First-principles data

## Ti2AlN in P63/mmc
PBEsol results
atomic volume: 12.9 Å3/atom